First-principles data

VTaLa$_{2}$O$_{8}$ [I$\bar{4}$m2, #119] by DFT (r2SCAN) → V/N 15.9 A^3/atom
Sb$_{2}$InGaS$_{6}$ [R3, #146] by DFT (r2SCAN) → V/N 23.9 A^3/atom